Relaxed structures from a DFT study of these cases:
- N on O's site with added H near the interface of amorphous Al2O3 on amorphous InGaZnO4
- N on O's site near the interface of amorphous Al2O3 on amorphous InGaZnO4

They can include metastable forms and reference structures, such as a clean host or a free molecule. Learned potentials proposed many of the starting structures, and made any amorphous part.

A periodic cell (Al52Ga20HIn20NO157Zn20), relaxed in r2SCAN:
271
Lattice="11 0 0 0 11 0 0 0 25.6374" pbc="T T T"
O 7.605 9.478 0.228
Ga 8.309 3.776 0.328
O 0.302 9.915 0.263
In 2.592 3.946 0.496
Zn 6.968 0.256 0.632
Zn 3.569 0.514 0.673
O 5.731 7.195 0.679
Ga 5.721 5.305 1.094
O 9.005 5.331 1.142
In 3.597 7.499 1.087
O 1.409 7.711 1.144
In 9.436 9.061 1.079
O 5.889 3.219 1.162
In 10.981 6.138 1.211
O 3.866 5.381 1.307
O 3.12 2.193 1.612
O 9.084 2.646 1.589
Zn 10.986 2.889 1.641
O 3.38 9.771 1.564
O 0.44 0.976 1.748
Zn 1.503 9.623 1.86
O 0.974 4.436 2.187
O 5.863 0.249 2.308
Ga 5.809 2.079 2.538
O 8.857 10.577 2.472
O 9.703 7.549 2.599
O 6.436 5.535 2.874
Zn 8.514 5.797 3.032
Ga 10.434 0.272 3.098
O 4.332 7.662 3.11
Ga 2.904 2.027 3.411
Zn 8.851 2.832 3.491
O 0.477 9.728 3.538
In 4.318 9.823 3.458
O 1.095 6.687 3.718
O 7.158 2.023 3.815
O 4.65 2.678 3.854
Zn 5.042 4.659 4.003
Ga 1.379 4.83 3.973
Ga 10.826 7.99 4.029
O 2.996 0.338 4.062
In 7.44 10.847 4.099
O 9.43 4.476 4.244
Zn 2.917 7.085 4.307
In 6.128 7.286 4.281
O 1.664 2.925 4.39
O 6.072 9.354 4.431
O 10.092 1.437 4.469
O 3.24 5.139 4.56
O 8.005 6.791 5.043
O 2.95 8.832 5.146
Zn 1.72 10.33 5.069
Ga 5.903 2.369 5.49
O 6.306 4.191 5.514
O 8.778 9.906 5.472
Zn 0.053 2.945 5.671
O 0.886 4.81 5.853
O 10.774 8.055 5.859
O 6.977 0.933 6.034
In 8.396 4.809 6.019
O 5.11 6.769 6.069
H 3.902 1.317 6.344
In 2.805 3.833 6.292
In 9.545 0.565 6.419
N 4.258 2.255 6.536
O 0.632 10.694 6.63
In 8.737 8.111 6.666
Zn 0.349 6.363 6.784
O 9.48 2.704 6.858
In 3.939 8.23 6.899
O 4.53 10.262 7.184
O 1.322 2.589 7.301
Zn 5.72 5.34 7.27
O 9.476 6.126 7.399
O 1.817 7.487 7.574
Ga 0.707 9.024 7.559
In 6.559 10.736 7.693
O 7.395 4.409 7.876
O 7.12 8.713 7.872
Zn 1.638 0.775 7.967
O 4.006 4.48 7.978
O 8.626 0.383 8.319
Ga 4.418 2.487 8.465
In 8.091 2.531 8.535
O 10.11 8.773 8.454
O 6.122 1.746 8.667
O 1.919 9.793 8.935
In 0.306 3.14 9.032
O 4.137 8.309 9.028
Ga 3.941 10.219 8.954
O 3.303 1.032 9.093
Zn 8.498 5.501 9.056
O 5.835 6.097 9.257
O 0.315 1.06 9.542
Zn 2.239 7.689 9.586
O 9.473 3.803 9.691
Ga 4.335 5.171 9.74
In 6.246 8.1 9.677
O 5.655 10.321 9.887
O 1.795 4.045 10.079
Ga 9.977 7.867 10.07
In 9.58 0.159 10.278
O 4.492 3.355 10.262
O 8.309 7.008 10.266
O 0.529 6.957 10.42
Zn 1.899 0.045 10.53
Zn 6.153 1.242 10.566
O 8.057 1.623 10.593
O 3.247 6.347 10.716
Ga 2.936 3.053 11.246
O 9.766 9.329 11.224
O 2.935 9.675 11.593
In 1.22 5.373 11.68
O 2.246 1.477 11.756
In 9.187 2.901 11.781
Ga 4.341 7.14 12.03
O 5.645 8.529 11.988
Zn 4.768 10.309 11.954
Zn 7.562 6.279 12.06
O 5.236 1.149 12.22
O 10.159 0.934 12.307
O 0.051 3.568 12.324
O 5.624 5.894 12.321
O 8.219 4.562 12.504
O 2.858 4.256 12.626
Ga 0.87 1.315 12.926
Ga 9.745 8.978 13.043
O 8.209 7.863 13.184
Ga 2.205 9.172 13.233
Zn 4.511 4.677 13.418
O 3.205 7.5 13.38
O 0.481 8.296 13.389
O 0.411 5.631 13.61
Ga 6.064 1.777 13.703
O 7.932 2.087 13.734
Ga 6.579 8.543 13.732
O 1.425 10.792 13.86
O 5.953 3.608 14.031
Al 0.006 3.99 14.132
Al 7.734 4.025 14.108
O 6.36 10.297 14.121
O 0.587 2.286 14.434
O 9.506 10.009 14.544
Al 0.585 7.006 14.61
In 9.412 1.093 14.879
O 9.378 3.799 14.935
O 7.419 5.588 15.043
O 3.043 9.269 15.054
Al 3.607 7.553 15.247
O 5.689 7.665 15.219
O 4.114 5.721 15.251
O 5.388 1.426 15.44
O 1.961 6.776 15.634
O 10.167 7.274 15.598
Al 1.878 10.477 15.577
O 3.062 3.377 15.755
Al 5.786 5.774 15.823
Al 6.259 10.925 15.751
O 0.704 4.271 15.939
Al 2.468 5.055 16.005
Al 8.606 6.519 16.039
Al 9.79 9.021 16.016
Al 1.369 2.526 16.099
O 7.909 0.311 16.307
O 2.203 1.006 16.303
O 8.159 8.283 16.345
Al 4.606 2.768 16.376
O 0.418 9.719 16.367
O 10.488 1.904 16.635
Al 9.714 3.578 16.743
O 5.694 4.164 16.761
O 5.519 9.765 16.828
Al 6.497 8.249 16.946
O 8.897 5.19 17.21
O 8.011 2.856 17.293
O 3.917 7.685 17.257
O 6.627 6.427 17.372
Al 7.219 4.394 17.633
O 2.713 10.198 17.722
Al 7.896 1.192 17.838
O 2.486 5.237 17.789
Al 4.157 9.322 17.847
O 4.278 1.975 17.916
O 1.536 2.631 18.049
Al 2.623 1.079 18.139
Al 0.966 9.628 18.075
Al 2.707 6.893 18.311
O 10.311 3.573 18.519
O 1.357 7.981 18.532
O 6.462 0.558 18.649
Al 10.869 1.829 18.646
O 10.184 9.143 18.597
Al 1.159 4.344 18.658
O 6.741 8.526 18.727
O 0.854 0.249 18.836
O 9.297 0.881 18.848
O 0.121 5.791 18.903
Al 9.452 5.097 19.23
Al 7.199 6.825 19.174
O 7.449 4.795 19.343
Al 10.694 7.486 19.285
O 8.939 6.876 19.35
Al 5.102 1.552 19.465
O 4.538 9.366 19.635
Al 9.47 10.341 19.689
Al 6.367 9.995 19.799
O 3.326 0.932 19.887
O 3.443 6.759 19.922
O 1.89 4.272 20.345
O 5.935 6.422 20.364
O 0.453 1.959 20.451
O 5.992 2.83 20.451
O 7.977 10.193 20.525
Al 0.967 0.237 20.726
Al 4.827 7.794 20.739
Al 6.149 4.654 20.799
O 5.552 0.384 20.876
O 2.064 9.791 20.86
Al 3.751 10.517 20.939
O 9.77 4.742 20.953
O 0.112 7.512 21.013
Al 2.952 5.509 21.062
O 10.439 10.409 21.111
Al 1.31 3.029 21.486
O 6.182 8.805 21.469
O 4.379 4.603 21.637
Al 6.602 1.677 21.819
Al 0.057 5.814 21.823
Al 1.665 8.203 21.787
O 3.604 8.236 22.018
Al 7.585 9.624 22.148
O 1.823 6.301 22.163
O 8.275 2.358 22.257
O 7.194 4.877 22.308
Al 8.878 4.215 22.4
O 1.004 0.507 22.543
O 2.705 2.483 22.506
O 0.444 4.002 22.646
O 3.865 10.944 22.757
Al 4.155 3.399 22.921
Al 10.613 10.267 22.891
O 6.976 0.112 23.003
O 9.061 9.095 23.002
O 5.623 2.429 23.121
O 9.79 5.964 23.102
Al 2.477 0.879 23.314
O 0.772 8.883 23.293
O 5.032 6.437 23.629
Al 4.15 7.905 23.643
Al 6.593 5.774 23.723
Al 5.346 10.826 23.736
Al 9.287 7.484 23.781
Al 8.729 1.748 23.878
O 10.01 0.542 24.205
O 9.325 3.562 24.215
O 7.588 7.182 24.2
Al 0.113 3.951 24.344
O 5.365 9.125 24.26
O 4.079 3.493 24.687
O 2.834 8.039 24.773
O 2.161 0.538 24.97
Al 5.727 2.647 25.014
Al 1.058 8.399 25.028
O 6.728 4.631 25.111
O 5.202 0.817 25.213
O 7.511 1.953 25.166
O 1.007 5.16 25.235
O 10.28 7.667 25.247
Al 6.57 8.232 25.217
O 0.597 2.583 25.347
Al 0.461 0.747 25.519

A periodic cell (Al52Ga20HIn20NO157Zn20, charge +1, net moment 1 μB), relaxed in r2SCAN:
271
Lattice="11 0 0 0 11 0 0 0 25.6374" pbc="T T T"
O 7.611 9.418 0.259
O 0.31 9.887 0.268
Ga 8.26 3.658 0.352
Zn 6.948 0.203 0.535
In 2.569 3.891 0.47
Zn 3.54 0.447 0.608
O 5.705 7.168 0.687
Ga 5.711 5.263 1.032
In 9.472 9.004 1.048
O 9.019 5.224 1.087
In 10.977 6.085 1.126
In 3.56 7.423 1.109
O 1.396 7.672 1.129
O 5.962 3.089 1.169
O 3.868 5.303 1.305
O 3.055 2.115 1.52
O 3.395 9.722 1.528
O 9.016 2.563 1.672
Zn 10.927 2.877 1.674
O 0.423 0.961 1.769
Zn 1.52 9.581 1.851
O 0.942 4.438 2.194
O 5.945 0.113 2.302
O 9.79 7.452 2.529
O 8.976 10.436 2.538
Ga 5.819 1.95 2.555
O 6.464 5.45 2.779
Zn 8.563 5.7 2.955
O 4.297 7.612 3.128
Ga 10.518 0.23 3.166
Ga 2.858 1.965 3.318
In 4.289 9.762 3.433
Zn 8.815 2.71 3.577
O 0.564 9.686 3.562
O 4.577 2.667 3.685
O 1.281 6.723 3.789
O 7.117 1.784 3.946
Zn 5.028 4.565 3.892
O 2.969 0.286 4.008
Ga 1.453 4.852 3.958
Ga 10.908 7.918 3.956
In 7.466 10.633 3.963
In 6.138 7.161 4.101
O 1.694 2.912 4.341
O 9.361 4.393 4.26
O 10.124 1.407 4.527
O 3.296 5.094 4.586
Zn 3.045 7.067 4.627
O 6.009 9.274 4.551
O 8.041 6.873 4.868
Zn 1.801 10.234 5.14
O 3.183 8.88 5.293
O 6.354 4.218 5.358
Ga 6.228 2.409 5.563
O 8.562 10.071 5.645
Zn 0.132 2.94 5.66
O 0.901 4.787 5.823
O 10.695 8.059 5.75
In 8.311 4.99 5.935
H 4.153 1.077 5.956
N 4.411 2.065 6.015
O 5.191 6.686 5.968
In 2.895 3.708 6.212
In 9.641 0.603 6.528
O 7.451 1.491 6.555
In 8.748 8.167 6.595
In 4.844 8.581 6.634
Zn 0.29 6.357 6.702
O 0.669 10.654 6.661
O 4.797 10.597 7.142
O 9.878 2.664 7.169
O 1.537 2.517 7.275
Zn 5.639 5.321 7.34
O 9.402 6.207 7.34
O 1.633 7.448 7.57
O 6.968 8.69 7.645
Ga 0.749 9.047 7.667
O 4.136 4.154 7.832
O 7.402 4.443 7.773
In 6.793 10.871 7.799
Zn 1.688 0.761 8.037
O 10.079 8.828 8.43
O 8.76 0.342 8.468
In 8.093 2.57 8.485
O 4.285 8.392 8.745
O 6.106 1.869 8.842
Ga 4.449 2.63 8.811
In 0.254 3.142 8.876
O 2.062 9.878 8.94
Ga 4.073 10.281 8.86
Zn 8.487 5.545 9.005
O 3.424 1.085 9.14
O 5.879 6.103 9.238
Zn 2.464 7.492 9.265
O 0.407 1.106 9.629
In 6.301 8.147 9.62
O 9.419 3.882 9.676
O 5.846 10.303 9.783
O 1.655 4.087 10.043
Ga 9.977 7.95 10.056
O 8.269 7.119 10.204
In 9.679 0.254 10.405
Ga 4.744 5.319 10.416
O 0.488 7.012 10.387
O 4.43 3.506 10.492
Zn 2.102 0.049 10.594
O 8.107 1.649 10.638
Zn 6.258 1.096 10.658
O 3.288 6.529 10.679
Ga 2.738 3.176 11.268
O 9.794 9.383 11.27
In 1.071 5.476 11.637
In 9.138 3.05 11.733
O 2.249 1.523 11.803
O 3.102 9.672 11.765
Zn 7.552 6.398 11.995
Ga 4.215 7.465 12.002
O 5.707 8.584 12.033
O 5.448 5.958 12.077
O 5.231 1.229 12.238
O 10.966 3.696 12.296
O 10.113 1.04 12.528
O 8.1 4.67 12.459
Zn 4.825 10.384 12.451
O 2.736 4.44 12.586
Ga 0.889 1.337 13.002
Ga 9.749 9 13.078
O 8.209 7.88 13.188
Ga 2.176 9.19 13.32
Zn 4.332 4.865 13.475
O 3.182 7.497 13.46
O 0.47 8.33 13.45
O 0.39 5.703 13.649
Ga 5.944 2.027 13.691
O 7.803 2.226 13.73
Ga 6.602 8.532 13.793
O 1.415 10.82 13.918
O 5.857 3.835 14.009
Al 0.008 4.057 14.105
Al 7.704 4.128 14.088
O 6.172 10.279 14.096
O 0.831 2.5 14.366
O 9.447 10.021 14.566
Al 0.551 7.045 14.683
In 9.293 1.129 14.78
O 9.373 3.838 14.868
O 7.41 5.656 15.046
O 3.054 9.312 15.09
O 5.667 7.683 15.235
O 4.087 5.768 15.306
Al 3.591 7.588 15.308
O 5.305 1.516 15.393
Al 1.885 10.51 15.643
O 1.933 6.826 15.701
O 10.134 7.314 15.666
Al 6.146 10.991 15.711
O 3.035 3.455 15.791
Al 5.778 5.783 15.843
O 0.636 4.32 16.031
Al 1.364 2.569 16.086
Al 2.412 5.105 16.06
Al 8.565 6.567 16.098
Al 9.762 9.066 16.061
O 7.804 0.355 16.226
O 2.224 1.059 16.305
O 8.113 8.345 16.338
Al 4.558 2.824 16.408
O 0.41 9.738 16.369
O 10.48 1.914 16.495
Al 9.751 3.609 16.683
O 5.692 4.184 16.774
O 5.474 9.811 16.821
Al 6.462 8.293 16.952
O 8.016 2.85 17.244
O 8.878 5.188 17.2
O 3.91 7.708 17.284
O 6.636 6.464 17.364
Al 7.23 4.366 17.629
O 2.681 10.214 17.694
Al 7.866 1.192 17.784
O 2.478 5.254 17.833
O 4.262 2.002 17.928
Al 4.131 9.352 17.859
O 1.502 2.633 18.049
Al 2.603 1.105 18.14
Al 0.94 9.627 18.075
Al 2.695 6.912 18.338
O 10.281 3.557 18.492
O 6.448 0.571 18.64
Al 10.846 1.83 18.644
Al 1.125 4.348 18.65
O 1.34 7.992 18.552
O 10.148 9.135 18.556
O 6.71 8.545 18.727
O 0.83 0.247 18.826
O 9.283 0.858 18.771
O 0.088 5.789 18.883
Al 9.426 5.09 19.21
Al 7.175 6.834 19.163
O 7.433 4.788 19.332
O 8.913 6.878 19.335
Al 10.668 7.48 19.277
Al 5.091 1.559 19.465
O 4.511 9.374 19.638
Al 9.446 10.339 19.659
Al 6.346 10.008 19.798
O 3.306 0.933 19.878
O 3.427 6.762 19.943
O 1.854 4.268 20.345
O 0.418 1.948 20.439
O 5.982 2.828 20.448
O 5.922 6.42 20.36
O 7.961 10.206 20.511
Al 0.942 0.224 20.709
Al 4.812 7.791 20.744
Al 6.14 4.649 20.791
O 2.049 9.781 20.848
O 5.535 0.385 20.872
O 9.755 4.732 20.929
Al 3.726 10.517 20.929
O 0.096 7.498 21.005
Al 2.935 5.492 21.064
O 10.419 10.384 21.084
Al 1.283 3.011 21.476
O 6.169 8.806 21.46
O 4.366 4.588 21.634
Al 6.598 1.667 21.805
Al 0.041 5.795 21.805
Al 1.657 8.185 21.777
O 3.593 8.22 22.028
Al 7.583 9.611 22.129
O 8.275 2.331 22.227
O 1.802 6.281 22.163
O 7.188 4.85 22.299
Al 8.88 4.191 22.385
O 0.977 0.502 22.514
O 2.685 2.474 22.498
O 0.393 3.958 22.637
O 3.843 10.93 22.744
Al 4.147 3.376 22.912
Al 10.605 10.243 22.87
O 6.973 0.091 22.992
O 9.049 9.062 22.983
O 5.615 2.401 23.113
O 9.774 5.928 23.087
Al 2.45 0.864 23.289
O 0.776 8.878 23.28
O 5.032 6.408 23.639
Al 4.145 7.874 23.648
Al 6.588 5.732 23.718
Al 5.335 10.79 23.697
Al 8.734 1.715 23.842
Al 9.271 7.45 23.757
O 10.001 0.501 24.194
O 9.294 3.521 24.209
O 7.584 7.135 24.217
O 5.37 9.097 24.25
Al 0.076 3.906 24.336
O 4.077 3.449 24.684
O 2.834 8.002 24.777
O 2.12 0.516 24.938
Al 5.717 2.599 25.003
Al 1.067 8.379 25.007
O 7.519 1.896 25.139
O 6.687 4.568 25.103
O 5.198 0.765 25.194
O 1.021 5.107 25.191
O 10.292 7.633 25.205
Al 6.558 8.193 25.218
O 0.53 2.555 25.376
Al 0.437 0.724 25.53

A periodic cell (Al52Ga20HIn20NO157Zn20), relaxed in r2SCAN:
271
Lattice="11 0 0 0 11 0 0 0 25.6374" pbc="T T T"
O 7.608 9.51 0.233
Ga 8.317 3.786 0.326
O 0.308 9.94 0.266
In 2.6 3.972 0.505
Zn 6.957 0.284 0.641
Zn 3.575 0.549 0.68
O 5.744 7.223 0.668
Ga 5.73 5.33 1.077
O 9.023 5.338 1.139
In 3.614 7.537 1.068
O 1.426 7.738 1.14
In 9.441 9.099 1.076
O 5.891 3.249 1.165
In 10.996 6.165 1.206
O 3.875 5.413 1.306
O 3.153 2.225 1.637
O 9.097 2.654 1.586
Zn 10.998 2.911 1.646
O 3.376 9.815 1.576
O 0.456 0.996 1.765
Zn 1.503 9.643 1.867
O 0.984 4.462 2.179
O 5.854 0.301 2.307
O 8.873 10.602 2.496
Ga 5.793 2.124 2.552
O 9.713 7.579 2.571
O 6.445 5.567 2.849
Zn 8.532 5.812 3.014
Ga 10.451 0.297 3.119
O 4.348 7.709 3.078
Ga 2.906 2.049 3.434
Zn 8.869 2.845 3.484
In 4.332 9.865 3.462
O 0.486 9.745 3.556
O 1.073 6.695 3.703
O 7.164 2.074 3.812
O 4.651 2.707 3.903
Zn 5.016 4.728 3.979
Ga 1.367 4.839 3.978
Ga 10.811 8.001 4.023
O 3.021 0.372 4.116
In 7.46 10.924 4.118
Zn 2.908 7.114 4.23
In 6.183 7.352 4.192
O 9.437 4.479 4.252
O 1.645 2.949 4.364
O 6.109 9.411 4.393
O 10.085 1.439 4.513
O 3.22 5.182 4.551
O 8.068 6.84 4.957
O 2.969 8.817 5.138
Zn 1.752 10.307 5.08
O 6.312 4.271 5.448
Ga 5.907 2.455 5.497
O 8.735 9.951 5.529
Zn 0.123 2.906 5.676
O 0.846 4.821 5.859
O 10.749 8.065 5.851
O 6.929 1 6.048
In 8.369 4.898 5.973
O 5.244 6.841 5.98
H 3.838 1.583 6.351
In 2.805 4.029 6.404
In 9.641 0.522 6.487
N 4.291 2.458 6.634
In 8.736 8.121 6.658
O 0.688 10.671 6.66
Zn 0.297 6.371 6.788
In 3.919 8.107 6.882
O 9.695 2.616 7.054
Zn 5.73 5.38 7.196
O 4.524 10.178 7.193
O 1.448 2.593 7.289
O 9.41 6.131 7.414
O 1.784 7.469 7.559
Ga 0.722 9.014 7.603
In 6.565 10.66 7.612
O 7.367 4.311 7.785
O 3.837 5.179 7.788
O 7.125 8.66 7.863
Zn 1.685 0.78 7.97
O 8.606 0.323 8.315
Ga 4.457 2.256 8.518
In 8.066 2.467 8.536
O 10.108 8.773 8.464
O 6.146 1.592 8.723
In 0.176 3.118 8.88
O 4.162 8.18 8.999
O 1.927 9.7 8.998
Ga 3.955 10.074 8.966
O 3.328 0.888 9.112
Zn 8.341 5.46 9.063
O 5.96 6.016 9.305
O 0.328 1.042 9.476
Ga 4.287 5.285 9.58
Zn 2.214 7.635 9.581
O 9.383 3.792 9.704
In 6.283 8.051 9.688
O 5.664 10.189 9.901
O 4.324 3.425 9.982
O 1.623 4.047 10.01
Ga 9.957 7.838 10.068
In 9.629 0.117 10.255
O 8.299 6.991 10.28
O 0.505 6.936 10.422
Zn 1.909 0.011 10.538
Zn 6.272 0.992 10.6
O 8.097 1.555 10.595
O 3.245 6.338 10.718
Ga 2.838 3.087 11.097
O 9.751 9.299 11.226
O 2.944 9.662 11.608
O 2.248 1.495 11.702
In 1.157 5.343 11.664
In 9.189 2.877 11.769
Ga 4.335 7.098 12.05
O 5.633 8.495 12.028
Zn 4.755 10.272 12.026
Zn 7.556 6.254 12.08
O 5.263 1.115 12.198
O 10.195 0.912 12.264
O 0.046 3.538 12.352
O 5.629 5.879 12.384
O 2.861 4.237 12.521
O 8.228 4.538 12.51
Ga 0.886 1.334 12.902
Ga 9.738 8.965 13.045
O 8.212 7.84 13.202
Ga 2.197 9.153 13.235
Zn 4.486 4.619 13.394
O 3.189 7.481 13.387
O 0.475 8.288 13.396
O 0.404 5.614 13.614
Ga 6.073 1.75 13.693
O 7.942 2.063 13.727
Ga 6.575 8.513 13.742
O 1.445 10.8 13.838
O 5.948 3.579 14.021
Al 7.729 4.003 14.108
Al 10.994 3.973 14.148
O 6.355 10.275 14.122
O 0.561 2.252 14.444
O 9.505 10.004 14.542
Al 0.583 6.992 14.611
In 9.428 1.088 14.886
O 9.367 3.78 14.95
O 7.415 5.569 15.044
O 3.034 9.258 15.057
O 4.103 5.702 15.242
Al 3.597 7.539 15.248
O 5.682 7.647 15.23
O 5.387 1.408 15.432
O 1.953 6.764 15.643
O 10.165 7.265 15.599
Al 1.871 10.478 15.559
O 3.059 3.362 15.744
Al 5.777 5.761 15.81
Al 6.265 10.912 15.752
O 0.707 4.258 15.932
Al 2.468 5.043 16.005
Al 8.603 6.509 16.034
Al 9.786 9.014 16.015
Al 1.361 2.514 16.104
O 7.912 0.309 16.309
O 2.197 0.996 16.306
O 8.153 8.273 16.342
Al 4.605 2.753 16.367
O 0.416 9.72 16.361
O 10.485 1.901 16.653
Al 9.7 3.568 16.757
O 5.689 4.152 16.753
O 5.52 9.756 16.828
Al 6.49 8.234 16.946
O 8.896 5.187 17.213
O 8.003 2.856 17.305
O 3.914 7.68 17.256
O 6.622 6.411 17.373
Al 7.209 4.4 17.633
O 2.715 10.197 17.735
Al 7.894 1.189 17.84
O 2.486 5.23 17.789
Al 4.156 9.318 17.846
O 4.278 1.967 17.911
Al 2.623 1.073 18.141
O 1.538 2.629 18.051
Al 0.967 9.63 18.07
Al 2.702 6.889 18.307
O 10.311 3.574 18.526
O 1.355 7.981 18.527
O 6.46 0.554 18.649
Al 10.868 1.829 18.649
O 10.184 9.145 18.594
Al 1.16 4.341 18.662
O 6.738 8.518 18.726
O 0.852 0.25 18.838
O 9.294 0.884 18.854
O 0.125 5.791 18.907
Al 9.453 5.099 19.231
Al 7.2 6.821 19.174
O 7.448 4.797 19.346
O 8.94 6.877 19.349
Al 10.694 7.488 19.282
Al 5.101 1.551 19.465
O 4.541 9.368 19.635
Al 9.474 10.343 19.689
Al 6.368 9.993 19.797
O 3.326 0.935 19.891
O 3.442 6.762 19.919
O 1.894 4.275 20.347
O 5.934 6.425 20.366
O 0.456 1.964 20.453
O 5.99 2.834 20.451
O 7.979 10.19 20.521
Al 0.97 0.243 20.727
Al 4.828 7.799 20.734
Al 6.149 4.659 20.8
O 5.554 0.386 20.878
O 2.064 9.796 20.861
Al 3.752 10.517 20.941
O 9.771 4.75 20.957
O 0.112 7.52 21.012
Al 2.953 5.516 21.062
O 10.44 10.418 21.113
Al 1.312 3.034 21.489
O 6.184 8.808 21.471
O 4.381 4.612 21.64
Al 6.603 1.686 21.818
Al 0.059 5.822 21.823
Al 1.664 8.211 21.785
O 3.607 8.248 22.011
Al 7.586 9.633 22.148
O 1.825 6.311 22.162
O 8.276 2.371 22.258
O 7.196 4.888 22.308
Al 8.879 4.224 22.402
O 1.007 0.516 22.545
O 2.707 2.493 22.511
O 0.448 4.012 22.648
O 3.866 10.953 22.759
Al 4.155 3.41 22.924
Al 10.615 10.282 22.893
O 6.982 0.127 23.001
O 9.064 9.112 23.005
O 5.624 2.439 23.122
O 9.797 5.977 23.106
Al 2.48 0.889 23.316
O 0.773 8.895 23.292
O 5.039 6.457 23.628
Al 4.161 7.928 23.635
Al 6.601 5.795 23.719
Al 5.351 10.848 23.734
Al 9.3 7.501 23.78
Al 8.731 1.761 23.879
O 10.015 0.56 24.209
O 9.331 3.574 24.215
O 7.598 7.203 24.197
Al 0.12 3.969 24.346
O 5.376 9.147 24.255
O 4.084 3.512 24.691
O 2.845 8.073 24.764
O 2.167 0.564 24.977
Al 5.73 2.666 25.016
Al 1.065 8.423 25.027
O 6.738 4.652 25.107
O 5.204 0.839 25.212
O 7.514 1.976 25.168
O 1.018 5.181 25.23
O 10.289 7.691 25.248
Al 6.584 8.26 25.209
O 0.603 2.603 25.355
Al 0.467 0.77 25.526
